r2SCAN+rVV10 run on HgCdTe₂ (001) (P4̄m2) [zincblende (100)] grown on CaHI (001) (P4/nmm) finished: work of separation = 0.19 J/m², shortest distance across = 3.75 Å, interface dipole = 0.09 eV